First-principles data

Ca$_3$SnN (Pnma) was studied in r2SCAN+rVV10, where its V/N equals 23.9 Å^3/atom. HfNbP (Pnma) was studied in DFT-r2SCAN, where its V/N equals 16.7 Å^3/atom.